Simulation summary

* tetragonal Rb3K3Ag2O2 in P-4m2: AM05 modulus of rigidity (Hill average) 11.12 GPa, E_VRH 27.55 GPa, elastic stiffness constant C11 36.49 GPa, elastic stiffness constant C12 7.87 GPa, elastic stiffness constant C13 8.37 GPa
* ScCu2GaO4 in P-3m1: r2SCAN meta-GGA modulus of rigidity (Hill average) 54.13 GPa, E_VRH 145.8 GPa, elastic stiffness constant C11 227.2 GPa, elastic stiffness constant C12 84.93 GPa, elastic stiffness constant C13 107.4 GPa
* orthorhombic CrMnTe2 in Imm2: MACE-MPA-0 (machine-learned potential) modulus of rigidity (Hill average) 22.16 GPa, E_VRH 57.55 GPa, Poisson's ratio (Hill) 0.298, polycrystalline longitudinal elastic wave velocity vl 3.464 km s⁻¹, transverse sound velocity vt of the polycrystalline aggregate 1.857 km s⁻¹, ΘD (elastic) 215.9 K
* trigonal ScIn3O6 in P-3m1: SevenNet-0+D3(BJ) (machine-learned potential) modulus of rigidity (Hill average) 47.54 GPa, E_VRH 129.4 GPa, elastic stiffness constant C11 236.8 GPa, elastic stiffness constant C12 166.4 GPa, elastic stiffness constant C13 101.5 GPa, elastic stiffness constant C33 208.0 GPa
* TiTaSi2 in P-6m2: PET-OMAD-S (machine-learned potential) modulus of rigidity (Hill average) 72.32 GPa, E_VRH 188.8 GPa, Poisson's ratio (Hill) 0.305, polycrystalline longitudinal elastic wave velocity vl 5.744 km s⁻¹, transverse sound velocity vt of the polycrystalline aggregate 3.039 km s⁻¹, ΘD (elastic) 409.1 K
* tetragonal B2PN in P-4m2: GGA-PBEsol modulus of rigidity (Hill average) 214.9 GPa, E_VRH 492.6 GPa, elastic stiffness constant C11 515.4 GPa, elastic stiffness constant C12 40.38 GPa, elastic stiffness constant C13 118.7 GPa
* AlInN2 in P4/mmm, on the lattice of ScInN2: GGA-PBE modulus of rigidity (Hill average) 78.09 GPa, E_VRH 189.7 GPa, elastic stiffness constant C11 277.3 GPa, elastic stiffness constant C12 -24.39 GPa, elastic stiffness constant C13 89.11 GPa
* hexagonal InTe in P-6m2: revPBE+D3 modulus of rigidity (Hill average) 16.10 GPa, E_VRH 41.51 GPa, elastic stiffness constant C11 59.41 GPa, elastic stiffness constant C12 24.86 GPa, elastic stiffness constant C13 20.43 GPa, elastic stiffness constant C33 47.72 GPa